Formula & Space group & Case & Method & Energy of formation for net charge +2 with the electron chemical potential at the VBM [eV] & Energy of formation for net charge +1 with the electron chemical potential at the VBM [eV] & Energy of formation for net charge 0 with the electron chemical potential at the VBM [eV] & Energy of formation for net charge -1 with the electron chemical potential at the VBM [eV] & Energy of formation for net charge -2 with the electron chemical potential at the VBM [eV] \\
\hline
HgZn3Se4 & Pmn21 & Se on Zn's site, site 2a at 0 0.83 0.49, in the growth that favours it most & r2SCAN+rVV10 with HSE06 band edges & 0.90 & 1.10 & 1.53 & 2.98 & 4.20 \\